ZrV$_{6}$Ga$_{6}$ [Immm] / r2SCAN / volume magnetization μ$_{0M}$: 0.046 T / Fermi-level spin polarization: -13 %
layered perovskite Sr$_{2}$VO$_{4}$ / r2SCAN+U / V quadrupolar coupling magnitude: 7.25 MHz / highest V NQR frequency: 1.55 MHz
CaGe(BO$_{3}$)$_{2}$ [R-3] / r2SCAN shifted to the HSE06 gap / long-wavelength refractive index: 1.73 / high-frequency dielectric constant: 2.98 / refractive index n (λ = 589 nm): 1.74 / birefringence in the long-wavelength limit: 0.072 / birefringence at 589 nm: 0.075 / Abbe value: 68
HfZrCSb [P6$_{3}$mc] / r2SCAN / d$_{NN}$(Hf–C): 2.30 angstrom / d$_{NN}$(Zr–C): 2.35 angstrom / d$_{NN}$(Hf–Sb): 2.99 angstrom
LaCu$_{5}$Ga$_{7}$ [Imm2] / r2SCAN / Bader partial charge averaged over La sites: 1.36 e / Bader partial charge averaged over Cu sites: -0.22 e / Bader partial charge averaged over Ga sites: -0.04 e
LaYSb$_{2}$O$_{8}$ [I-4] / r2SCAN / Bader partial charge averaged over La sites: 2.25 e / Bader partial charge averaged over Y sites: 2.33 e / Bader partial charge averaged over Sb sites: 2.93 e / Bader partial charge averaged over O sites: -1.31 e
CsUPuO$_{6}$ [Imma] / HSE06 / calculated bandgap: 2.53 eV
Sc3Au4Sn4 [Immm] / r2SCAN / plasma frequency ω$_{p}$: 2.85 eV / root-mean-square Fermi velocity: 4.78 ×10⁵ m/s / ρ$_{0λ}$ product: 32.4 ×10⁻¹⁶ Ω m² / minimum plasma energy ħω_p: 2.13 eV / largest principal plasma frequency: 3.78 eV / ρλ product along the best axis: 21.7 ×10⁻¹⁶ Ω m²
Cu$_{4}$AgBi [F-43m] / r2SCAN / 450 nm reflectance: 55 % / 550 nm reflectance: 62 % / 633 nm reflectance: 68 % / 650 nm reflectance: 68 %
SrMnRhO$_{6}$ [P312] / r2SCAN / elastic stiffness C11: 221 GPa / elastic stiffness C12: 111 GPa / elastic stiffness C13: 65.8 GPa / elastic stiffness C33: 115 GPa / elastic stiffness C44: 42.5 GPa / elastic stiffness C15: -17.2 GPa
Cs$_{10}$O$_{3}$Br$_{4}$ [I4/mmm] / r2SCAN+rVV10 / d$_{NN}$(Cs–O): 2.67 angstrom / d$_{NN}$(Cs–Br): 3.73 angstrom
NiIrGaAl [P4mm] / r2SCAN / absorption cross section per particle volume (C$_{abs}$/V) for a small sphere immersed in water, 400 to 700 nm: 19 μm²/μm³ / absorption cross section per particle volume (C$_{abs}$/V) for a small sphere immersed in water, 700 to 1350 nm: 6.1 μm²/μm³
ordered Cr$_{2}$Ga$_{0.5}$Al$_{0.5}$ [Cmmm] / r2SCAN / minimum Cr–Cr interatomic distance: 2.52 angstrom / d$_{NN}$(Cr–Al): 2.63 angstrom / d$_{NN}$(Cr–Ga): 2.63 angstrom
BaRhInSn [R3m] / r2SCAN / total DOS at the Fermi energy calculated with SOC: 0.60 per eV per atom
Pt$_{15}$CuZn$_{4}$ [P4/mmm] / r2SCAN / Pt 5d orbital occupancy per atom: 9.0 / occupied Pt 5d band center relative to the Fermi level: -3.39 eV / Cu 3d orbital occupancy per atom: 9.7 / occupied Cu 3d band center relative to the Fermi level: -2.45 eV / Zn 3d orbital occupancy per atom: 10 / occupied Zn 3d band center relative to the Fermi level: -7.19 eV
Ba$_{2}$In$_{2}$Bi$_{2}$As [C2/m] / r2SCAN+rVV10 / unscreened free-electron (Drude) plasma energy: 4.45 eV / minimum Drude plasma frequency over polarization directions: 1.04 eV / lowest-energy plasmon: 10.39 eV / solar absorptance at zero transmittance: 44 % / fraction of daylight transmitted by a 10-nm-thick film: 37 % / width of the hyperbolic region: 1.13 eV
ZnAm6Si2S14 [P3] / r2SCAN / Bader partial charge averaged over Zn sites: 0.97 e / Bader partial charge averaged over Am sites: 1.79 e / Bader partial charge averaged over Si sites: 2.72 e / Bader partial charge averaged over S sites: -1.22 e
KCu2P [I41/amd] / r2SCAN / d$_{NN}$(Cu–P): 2.19 angstrom / d$_{NN}$(K–Cu): 3.39 angstrom
GeVSe$_{3}$ [P-1] / r2SCAN+rVV10 shifted to the HSE06 gap / long-wavelength refractive index: 3.01 / high-frequency dielectric constant: 9.08 / refractive index n (λ = 589 nm): 3.61 / birefringence in the long-wavelength limit: 0.440 / birefringence at 589 nm: 0.328 / direct absorption onset at α = 1 μm⁻¹: 1.81 eV
Sr$_{3}$Ca$_{4}$Sn$_{3}$N$_{2}$ [Cmmm], Sn-119 Mossbauer data / r2SCAN / mean IS (vs. CaSnO$_{3}$ or SnO$_{2}$): 1.97 mm/s
MgFe2O4 [Imma] / r2SCAN+U / magnetic moment per atom: 0.00 Bohr magnetons per atom [expt.: MgFe2O4 (spinel, Fd-3m): saturation moment per atom 0.157 μB (0 K)]
Y3Ir [Pnma] / r2SCAN / elastic stiffness C11: 108 GPa / elastic stiffness C12: 48.2 GPa / elastic stiffness C13: 54.0 GPa / elastic stiffness C22: 70.8 GPa / elastic stiffness C23: 49.6 GPa / elastic stiffness C33: 92.6 GPa
Ti$_{3}$Ag$_{2}$In$_{3}$ [Immm] / r2SCAN / volume: 18.6 Å^3/atom
Li$_{2}$MnSiO$_{4}$(CO$_{3}$) [P2$_{1}$/m] / HSE06 / largest sphere-integrated Mn moment magnitude: 2.62 μB